Calculations on Se at the P position (Se_P) (next to 3 Al and 1 Ga) in AlGaP₂ [R3m] (biaxial ε∥ = +4.5% in (0001) ({111} in cubic indices), 1/14 substitution) with GGA-PBEsol yield an a of 4.031 Å, a unit cell dimension c of 18.42 Å, an average bond length at the dopant site (4 nearest neighbors) of 2.575 Å and a ΔV_atom/V_atom of -0.425 %.
When MnNaSb (P4/nmm) is measured, the ordered moment is 4.08 μB (PbFCl type, for Mn, extrapolated to 0 K). With MS2, we obtain for MnNaSb [P4/nmm] a max. atomic spin moment ms of 3.838 μ_B.
With r²SCAN, we obtain for a neutral missing Zn atom (v_Zn) (site 3 of 4) in Zn₄CdMgO₆ [P3m1] (calculated in a cell of 36 atoms) (remark: doubtful: the moment doesn't fit the electron count, so bands are partly filled on this k-mesh) a total magnetic moment per cell of 1.505 μ_B and a max. atomic spin moment ms of 0.284 μ_B.
With GGA-PBEsol, we obtain for Ni₃CoHf₂Si₄ [Cm] an average volume per atom of 13 Å3/atom.